HfZrTiN3 [Imm2], neutral Zr-on-Hf antisite, 30-atom cell; DFT (PBEsol); N(E) within ~0.4 eV of EF 0.387 states/eV per atom
Hf3ZrNbC3N2 [Imm2]; r2SCAN meta-GGA; ΔEf -1.4 eV per atom
Pb4Zr2TiSnO12 [I4mm]; mBJ; electron effective mass 0.67 m0
Sn3Se2S4 [P-1], sheet, 2 layers; r2SCAN+D3(BJ)-ATM (remark: doubtful); hole eff. mass (directional harmonic avg.) 0.466 m0
CoCu3 [Cmcm], Cu-site Au (AuCu) (next to 2 Co and 10 Cu), x_Au = 16.7%; DFT (PBEsol); N(E) within ~0.4 eV of EF 0.724 states/eV per atom; spin polarization around the Fermi energy -57.64 %; total spin magnetic moment of the cell 3.285 μB; largest local spin magnetic moment μ_spin 1.665 μB
Sb2SeSI2 [Pmc21]; PBE+D3; ΔEf -0.6 eV per atom
Al2NP [R3m], P-site Ge (GeP), x_Ge = 25%; DFT (PBE) (remark: doubtful); total spin magnetic moment of the cell 0.162 μB; largest local spin magnetic moment μ_spin 0.036 μB
Sb2Se2Te [R3m], Br substituting for Te, under +2% of biaxial strain in the (0001) plane, 1 in 7; PBEsol+D3 (remark: doubtful: it includes the strain energy of another functional's geometry); substitutional energy -0.3 eV
Sn3Si5 [Pm]; DFT (PBE); atomic volume 26 Å^3/atom
Ti3SeS2 [P-6m2]; r2SCAN meta-GGA; N(E) within ~0.4 eV of EF 0.296 states/eV per atom
InAlN2 [I-42d], (110) surface, 10.0 Å film; DFT-LDA; ionization potential 5.7 eV
ZrTiN2 [Pmmn]; r2SCAN meta-GGA; N(E) within ~0.2 eV of EF 0.367 states/eV per atom
Sc3In2N5 [C2/m]; rev-vdW-DF2 (remark: doubtful: it includes the strain energy of another functional's geometry); ΔEf -1.2 eV per atom
orthorhombic NiGe [Pnma], (001)-oriented surface, 5.7-Å-thick slab; DFT (PBEsol); N(E) within ~0.2 eV of EF 0.556 states/eV per atom
Mg2SnSiO6 [R3], Si-site Sb (SbSi), 1 out of 4; HSE06 hybrid DFT; computed maximum bandgap in the neighbourhood of the Fermi energy 3.292 eV; computed energy gap between occupied and unoccupied states 0.846 eV; total spin magnetic moment of the cell 0.988 μB; largest local spin magnetic moment μ_spin 0.262 μB
Al5P3N2 [R3m], (11-20)-oriented surface, 7.2-Å-thick slab; DFT (PBE); ionization potential 5.4 eV
Ga2AsSb [R3m]; DFT (PBEsol); lattice parameter a 4.169 Å; cell length c 40.82 Å
tetragonal LaOCl [P4/nmm], (100) surface, 8.3 Å film; WC; computed minimum direct band gap 4.450 eV
CsRbTl2Cl6 [F-43m]; r2SCAN meta-GGA; atomic volume 34 Å^3/atom
Na3LiV4O12 [C2]; DFT (PBE); atomic volume 14 Å^3/atom
ZrTiH4 [C2/m]; vdW-DF-C09; N(E) within ~0.4 eV of EF 0.330 states/eV per atom
rutile HfO2 [P42/mnm], (110) surface, 10.4 Å film; r2SCAN meta-GGA; electron affinity (EA) 3.9 eV [measured: HfO2 (phase not stated): electron affinity = 2.5 eV]
WMoSe2Te2 [P-6m2], neutral interstitial Li atom (Li_i), periodic cell with 24 atoms; HSE06 hybrid DFT; largest local spin magnetic moment μ_spin 0.195 μB
Mg2OsH6 [Fm-3m], (111)-oriented surface, 15.3-Å-thick slab; DFT (PBEsol); ionization potential 5.2 eV
InAs, (110)-cut slab, thickness ≈ 11 Å, P substituted for the outermost As; DFT (PBEsol); ionization potential 5.0 eV
Na2LiRh3O6 [C2/m], neutral Na-site vacancy (VNa), periodic cell with 36 atoms; DFT (PBE); total spin magnetic moment of the cell 1 μB; largest local spin magnetic moment μ_spin 0.090 μB
orthorhombic Ag3Sn, (100)-oriented surface, 9.8-Å-thick slab; DFT (PBE); surface energy 0.6 J m⁻²
Cu3Au-type TiPt3, (111)-oriented surface, 13.5-Å-thick slab; r2SCAN+SOC; N(E) within ~0.2 eV of EF 0.402 states/eV per atom
Na4SnO4 [P-1], neutral interstitial Cu atom (Cu_i), 36-site supercell, all Δμ = 0 relative to the elemental phases; r2SCAN meta-GGA (remark: doubtful: it includes the strain energy of another functional's geometry); E_form 2.7 eV
Mo4SSe7 [P3m1], neutral interstitial H atom (H_i), 36-site supercell, all Δμ = 0 relative to the elemental phases; DFT-LDA (remark: doubtful: it includes the strain energy of another functional's geometry); E_form 0.9 eV
WMoO6 [Pmc2_1], two-dimensional (2D) nanosheet, 1L; DFT (PBE); computed VBM–CBM gap 1.1 eV
InGaO2 [R3m], two-dimensional (2D) nanosheet, 2 ML; PBE+D3(BJ) (remark: doubtful); electron affinity (EA) 5.5 eV